| Compound | System | Functional | Remark | Result |
|---|---|---|---|---|
| aqueous cleavage of the Si-H bond of Si(SiH3)(CH3)(OH)-H (a cluster model of silicon with carbon) by water | associative mechanism, in pure water, 3 extra water molecules treated explicitly | LC-ωPBE-D3(BJ)/SMD//B3LYP-D4 | this method missed its lab check | Gibbs energy change ΔG for forming the prereaction complex from the separated reactants at 25 °C 12.7 kJ/mol; ΔGIM relative to the sum of the isolated reactants (adduct intermediate, T = 25 °C) 114.7 kJ/mol; TS2 free energy referenced to the infinitely separated reactants (Si–H bond rupture and 2-fold H transfer, 25 °C) 118.8 kJ/mol; Gibbs free energy of the product complex relative to the separated reactants at 25 °C -68.3 kJ/mol |
| wurtzite ZnO:Ge with 4.17% cation-site substitution and 4.17% of cation sites vacant for charge compensation | no applied stress, one SQS realization with cell contents Zn44Ge2O48, uniformly poled (one domain) | DFT-LDA | not checked against measurements | elastic stiffness constant C11 190 GPa; elastic stiffness constant C12 114 GPa; elastic stiffness constant C13 101 GPa; elastic stiffness constant C33 205 GPa; elastic stiffness constant C44 35 GPa |